PBE0 predicts that scheelite lithium gadolinium tetrafluoride (remark: in its own antiferromagnetic order) has a net spin moment of 0.00 μB per atom.